1. devitrite (Ca₃Na₂Si₆O₁₆), La_{Ca}, 2i site at (0.4, 0.65, 0.98), under the growth conditions most favorable for the defect: r2SCAN with HSE06 band edges (remark: further charges may be stable) formation energy at the VBM for charge state +1 -3.88 eV
2. Ga₂ZnSiAs₄ (I4̄2m), Ga_{Zn}, under the most favorable growth conditions for the defect: r2SCAN with HSE06 band edges formation energy at the VBM for charge state +1 -0.41 eV, formation energy at the VBM for charge state 0 1.26 eV, formation energy at the VBM for charge state -1 3.39 eV
3. Al2SiO5 (Pnnm), B on Si's site, in the growth that favours it most: r2SCAN with HSE06 band edges formation energy at the VBM for charge state +1 1.50 eV, formation energy at the VBM for charge state 0 1.51 eV, formation energy at the VBM for charge state -1 3.75 eV
4. SnCd₂SiAs₄ (I4̄), C_{As}, under the most favorable growth conditions for the defect: r2SCAN+rVV10 with HSE06 band edges formation energy at the VBM for charge state 0 3.20 eV, formation energy at the VBM for charge state -1 3.22 eV